PBEsol ΔSCF on r2SCAN+rVV10 geometries predicts that an O atom (bonded to O and Si of the surface) of adsorbed atomic O on a-SiO2 functionalized with OH at 4.1 groups/nm² (coverage 0.69 per nm²) (remark: its lab check passed, but had no case like this; one small patch, and a learned potential made the glass; the surface is metastable, as it has a lower form; a bond of the surface opens; less sure, as electrons probably drifted into a level that the hole pulls down) has a BE(O 1s) relative to E_vac of the surface prior to adsorption (single-line experimental calibration) of 539.30 eV and a ΔE_B(O 1s) relative to the substrate line of 1.14 eV.
PBEsol ΔSCF on r2SCAN+rVV10 geometries predicts that a surface O atom (bonded to 2 H and Hf; donating an H bond to O; 1.1 Å below the adsorbate-free surface's top heavy atom) beside intact adsorbed TaCl5 on a-HfO2 functionalized with OH at 6.7 groups/nm² (coverage 0.84 per nm²) (remark: its lab check passed, but had no case like this; one small patch, and a learned potential made the glass; a bond of the surface opens) has a BE(O 1s) relative to E_vac of the surface prior to adsorption (single-line experimental calibration) of 537.95 eV and a ΔE_B(O 1s) relative to the substrate line of 3.44 eV.